rVV10 run on Sn2PtS3Se3 (space group Cm), +2% biaxial (001) strain at constant perpendicular cell length finished: calculated E_g^dir = 0.713 eV
GW (G0W0@PBEsol) run on TlCdRhCl6 (space group P312), biaxial ε_∥ = +0.5%, (10-10) plane finished: calculated E_g^dir = 3.358 eV
mTASK run on Ga4PAs2Sb (space group I-4) finished: calculated E_g^dir = 1.420 eV
LDA run on ZrOHI (space group R-3m) finished: calculated E_g^dir = 2.353 eV